Computed values

We ran r2SCAN on triclinic KVOBr3Cl (space group P1, No. 1) ((001)-plane biaxial strain: +1.5%, cell clamped out of plane) and found that its mean nearest-neighbour distance is 2.282 Å, its minimum distance from Br to its nearest neighbors is 2.429 Å and its distance from Br to its farthest first-shell neighbor is 2.458 Å.
We ran r2SCAN on PdPtIn2 (space group Fm-3m) (on the lattice of PdNiIn2) and found that its mean nearest-neighbour distance is 2.771 Å and its mean distance between the platinum site and the 8 closest atoms is 2.771 Å.
We ran r2SCAN on trigonal Hf2ZrCN2 (space group P3m1, No. 156) (uniaxial [11-20] strain of +3%, laterally clamped) and found that its mean nearest-neighbour distance is 2.259 Å, its minimum distance from Zr to its nearest neighbors is 2.312 Å and its distance from Zr to its farthest first-shell neighbor is 2.413 Å.
We ran HSE06 on rhombohedral CdZn4S5 (space group R3m, No. 160) (same cell size and shape as CdZn4Se5) and found that its mean nearest-neighbour distance is 2.472 Å and its mean distance between the sulfur site and the 4 closest atoms is 2.508 Å.